DFT results

Task: estimate the DFT-LDA result for copper indium diselenide (space group #166).
Answer: density of states within about 0.4 eV of the Fermi energy 0.441 states/eV per atom